First-principles data

## 3C-SiC (F-43m), Zn on Si's site, 3C polytype, charge -1, spin 1/2, about C3v symmetry, nucleus: C with 4 Si at 1.87 to 1.90 Å, 6.35 Å from the atom with the most spin, mean of 3 alike
PBEsol on HSE06 geometries results
¹³C isotropic hyperfine parameter a_iso: 3.86 MHz
b(¹³C) (where A∥ = a + 2b): 1.60 MHz
integrated spin magnetization in the atom's Voronoi volume: 0.015 electrons

## cubic diamond (C), substitutional Tc dopant (Tc_C), charge +1, spin 1, about Td symmetry, nucleus: C with 4 C at 1.51 to 1.56 Å, 2.58 Å from the atom with the most spin, mean of 12 alike
PBEsol on HSE06 geometries results
¹³C isotropic hyperfine parameter a_iso: 17.4 MHz
b(¹³C) (where A∥ = a + 2b): 2.11 MHz
integrated spin magnetization in the atom's Voronoi volume: 0.028 electrons